Calculated properties

harmonic transition-state theory on rev-vdW-DF2 run on MoO2I2(a) + Si(CH3)3(a) → MoO2I(a) + SiI(CH3)3(a) on a Mo(110) surface (remark: this method missed its lab check on barriers; a bond is so stretched that an adsorbate may be little more than its pieces) finished: lg(k_rev/s⁻¹) at 300 °C, site-normalised, unit coverages = 5.4